Simulation summary

* heterobilayer of HfSSe over HfSe2, stacked AbC CaB, with atomic planes Se, Hf, S from the bottom up in the upper layer, stacking sequence read from the bottom up, capital letters denote anions, lattice-matched by strain: r2SCAN+rVV10 (remark: not checked against measurements) ΔE relative to AbC AbC stacking 80.51 meV per unit cell, interlayer separation measured between the facing planes of atoms 3.741 Å, electrostatic potential difference (vacuum above minus vacuum below) 73.8 mV
* a parallel bilayer of CdI2-type PbBr2 in AbC CaB stacking, sites lettered from the bottom, anions in capitals: HSE06-D3(BJ) on r2SCAN+rVV10 geometries (remark: not checked against measurements; sensitive to the layer spacing, which this method didn't relax) ΔE relative to AbC AbC stacking 108.74 meV per unit cell